Simulation summary

Crystal & Case & Functional & Remark & BDE at 0 K [eV] \\
\hline
gas-phase dissociation AuMe → Au + CH3 & - & PBE0-D3(BJ)//ωB97X-D3(BJ) & not checked against measurements & 2.57 \\
gas-phase dissociation PGMEA → CH3OCH2CH(CH3)OCO + CH3 & parent molecule: 1-methoxy-2-propyl acetate & ωB97M-V//ωB97X-D3(BJ) & not checked against measurements & 4.04 \\
reaction TiOI2(g) → TiOI(g) + I(g) & - & B2GP-PLYP-D3(BJ)//ωB97X-D3(BJ) & not checked against measurements & 3.31 \\
MoH(CO)2 + CO dissociation channel of the isolated MoH(CO)3 molecule & - & ωB97M-V//ωB97X-D3(BJ) & not checked against measurements & 1.37 \\
gas-phase dissociation InMe(iPr) → In(iPr) + CH3 & - & r2SCAN-D4//ωB97X-D3(BJ) & not checked against measurements & 1.16 \\
CuCl + OH dissociation channel of the isolated CuCl(OH) molecule & - & B2GP-PLYP-D3(BJ)//ωB97X-D3(BJ) & not checked against measurements; the double hybrid and the other functionals disagree & 1.82 \\
reaction RhClBr2(g) → RhClBr(g) + Br(g) & - & PBE0-D3(BJ)//ωB97X-D3(BJ) & not checked against measurements; a ground state's spin is unsure & 1.66 \\
gas-phase dissociation SiCl2(NEtMe) → SiCl2 + NEtMe & - & CCSD(T)//ωB97X-D3(BJ) & not checked against measurements & 2.28 \\
gas-phase dissociation Ta(NMe2) → Ta + NMe2 & - & PBE0-D3(BJ)//ωB97X-D3(BJ) & not checked against measurements; an atom's spin-orbit lowering may be too small & 3.57 \\
reaction SbCl2Br(g) → SbCl2(g) + Br(g) & - & PBE0-D3(BJ)//ωB97X-D3(BJ) & not checked against measurements & 2.82 \\
the gas-phase dissociation PH2Cl → PH2 + Cl & - & r2SCAN-D4//ωB97X-D3(BJ) & not checked against measurements & 3.25 \\
gas-phase dissociation HfCpH → HfH + Cp & - & PBE0-D3(BJ)//ωB97X-D3(BJ) & not checked against measurements; a ground state's spin is unsure; a structure keeps a stray imaginary mode & 4.62 \\